First-principles data

r²SCAN predicts that Zr2Pb4Sb2O13 in Imm2 has a directionally averaged hole effective mass (harmonic mean) of 0.961 m_e.
DFT-LDA gives AlN (P = 6 GPa) a directionally averaged hole effective mass (harmonic mean) of 0.680 m_e.
DFT-LDA predicts that GeSi2O6 in C2 (biaxially strained by +1.5% in the (100) plane) (remark: doubtful) has a directionally averaged hole effective mass (harmonic mean) of 3.687 m_e.
GGA-PBEsol gives YGa4InN6 in P3m1 (biaxially strained by -0.5% in the (0001) plane) a directionally averaged hole effective mass (harmonic mean) of 0.599 m_e, a strain energy E_s of 0.595 meV/atom and a direction-averaged in-plane stress σ_ip (positive for tension) of -1.518 GPa.
GGA-PBE predicts that SnGeSeTe in R3m (remark: doubtful) has a directionally averaged hole effective mass (harmonic mean) of 0.170 m_e.
GGA-PBEsol gives Na2SbNbO6 in R-3 (remark: doubtful) a directionally averaged hole effective mass (harmonic mean) of 2.548 m_e.
AM05 gives GaInO3 in R3c (biaxially strained by -3% in the (0001) plane) (remark: doubtful) a directionally averaged hole effective mass (harmonic mean) of 1.322 m_e.
GGA-PBE predicts that LiCsH4SO5 in Cm (biaxially strained by +1.5% in the (001) plane) (remark: doubtful) has a directionally averaged hole effective mass (harmonic mean) of 3.333 m_e.